First-principles data

PET-OMat-S (machine-learned potential) predicts that NiTiGeSi (Pm, #6) (+3% uniaxial strain along [100]) has a strain-induced change in total energy of 4.961 meV/atom and a uniaxial stress σ (positive in tension) of 3.777 GPa.
revPBE gives SrLaInO4 (I4mm) (remark: doubtful: it includes the strain energy of another functional's geometry) a formation energy from the elements of -2.34 eV per atom.
revPBE predicts that NiCoTiSi3 (R3m, #160) (remark: doubtful: it includes the strain energy of another functional's geometry) has a formation energy from the elements of -0.47 eV per atom.
DFT (LDA) predicts that Ti2LaKO6 (Amm2, #38) (remark: doubtful) has a theoretical band gap of 1.77 eV.
DFT-PBE predicts that Ni2H (R-3m) (+1% uniaxial strain along [0001]) has an avg. transverse strain ε_T of -0.294 %.
rev-vdW-DF2 predicts that ordered MoSTe0.5Se0.5 (P3m1, #156) (+1% uniaxial strain along [11-20], other dimensions held) has a theoretical minimum direct band gap of 0.843 eV.
PET-MAD-S 1.6 (machine-learned potential) predicts that Be2CaN2 (P-3m1, #164) (remark: without LO-TO splitting) has a top zone-centre optical mode of 848 cm⁻¹.
DFT-HSE06 predicts that wurtzite LaN (P63mc, #186) has a theoretical minimum direct band gap of 2.424 eV.
SCAN gives ordered Hf0.5Zr0.5O2 (Pc, #7) (+2.4% uniaxial strain along [010]) (remark: doubtful) a m_e* of 2.01 m_e.
PBE+D3(BJ) gives CrO3 (Ama2, #40) (remark: without LO-TO splitting) a top zone-centre optical mode of 1050 cm⁻¹.
DFT-PBEsol gives PbGe7 (P3m1) an average DOS within approximately ±0.2 eV of the Fermi level of 0.142 states/eV per atom.
DFT-PBE predicts that Ni9PtFeMn (Amm2, #38) (+4.5% uniaxial strain along [100]) has a total magnetic moment per atom of 0.99 μB/atom.
DFT-r2SCAN gives a sheet of Mo2SSe3 (-1.5% biaxial strain in its plane) a m_e* of 0.60 m_e.
PW91 predicts that GeTi3O8 (C2, #5) (remark: doubtful) has a direction-averaged hole mass m_h (harmonic mean) of 1.500 m_e.
DFT-PBE gives HfTiCN (P4/mmm, #123) (+2.25% biaxial strain in the (001) plane) (remark: without LO-TO splitting) a top zone-centre optical mode of 645 cm⁻¹.
PBE+D3(BJ) predicts that ZrHf2Se3Te3 (Cm, #8) (+1% uniaxial strain along [010]) has a first-shell Hf bond distance (max.) of 2.890 Å and an avg. transverse strain ε_T of -0.214 %.